At the r2SCAN+rVV10 level, rhombohedral Tl3PaPu3Se8 (space group R-3m) shows a mean electron mass of 33.00 electron masses.

According to DFT (r2SCAN), tetragonal La2SnO2 (space group I4/mmm) has a permittivity at 633 nm (ε1) of 2.9 and a permittivity at 633 nm (ε2) of 0.43.

According to DFT (r2SCAN), tetragonal Pd15Sn4Bi (space group P4/mmm) has a volume of 16 Å³ per atom.

According to DFT (r2SCAN), LaNiPdGa (space group R3m) has a field gradient Vzz (Ga) of 9.56 ×10²¹ V/m², a field gradient's asymmetry (Ga) of 0.00, a quadrupole coupling size (Ga) of 39.5 MHz and a highest NQR line (Ga) of 19.8 MHz.